iPrOH adsorbed on Si(100)-(2×1), with one Cl on each dimer atom, coverage 0.85 per nm², intact by r2SCAN+rVV10 → shortest nonbonded distance from adsorbate H to surface Cl 2.82 Å